Simulation summary

At the DFT-LDA level, PuGa (Pm-3m) shows a ΔH_f of -0.30 eV/atom. At the HSE06 hybrid DFT level, Al5InP2As4 (P3m1) (remark: doubtful: it includes the strain energy of another functional's geometry) shows a ΔH_f of -0.59 eV/atom. According to GGA-PBEsol, FePt2B (Pnma) has a ΔH_f of -0.16 eV/atom. According to GGA-PBEsol, Sc6ZnS2 (P-62c) has a ΔH_f of -0.87 eV/atom.